Computed values

La4Au3Li (Pmm2)
functional: LDA
remark: doubtful: it includes the strain energy of another functional's geometry
E_form: -0.55 eV per atom

Ca2CeIr (Cmcm)
functional: PBEsol
E_form: -0.25 eV per atom

Pd5SnGa (P4/mmm)
functional: PET-OMAD-S (machine-learned potential)
E_form: -0.53 eV per atom

InAl5As3Sb3 (P3m1)
functional: LDA
E_form: -0.24 eV per atom

TaW2N3 (R32)
functional: LDA
remark: doubtful: it includes the strain energy of another functional's geometry
E_form: -0.86 eV per atom

YLu3Cu4C4 (Cmmm)
functional: PBEsol
E_form: -0.21 eV per atom

Ta3MnIr4 (Cmmm)
functional: PBEsol
E_form: -0.54 eV per atom

Mg2Sc2S3Te2 (P-3m1)
functional: rSCAN
remark: doubtful: it includes the strain energy of another functional's geometry
E_form: -1.43 eV per atom

SnPbSi4CGe5 (R3)
functional: HSE06
remark: doubtful: it includes the strain energy of another functional's geometry
E_form: 0.32 eV per atom

Rh2CoAl3 (P4/mmm)
functional: HSE06
remark: doubtful: it includes the strain energy of another functional's geometry
E_form: -1.11 eV per atom

KYbS2 (P6_3/mmc)
functional: MACE-MPA-0 (machine-learned potential)
remark: doubtful: it relaxed to a cell whose proportions differ from the given one's by over 8%
E_form: -1.32 eV per atom

RhCu6Pt (P-6m2)
functional: r2SCAN
E_form: -0.04 eV per atom

ZrCo6Pb4Si2 (P-6m2)
functional: r2SCAN
remark: doubtful: it includes the strain energy of another functional's geometry
E_form: 0.27 eV per atom

BaHgP (P63/mmc)
functional: rev-vdW-DF2
remark: doubtful: it includes the strain energy of another functional's geometry
E_form: -0.58 eV per atom

C4H6N10 (P2_1/c)
functional: rVV10
E_form: 0.01 eV per atom

LuZrInAl (P4mm)
functional: HSE06
E_form: -0.43 eV per atom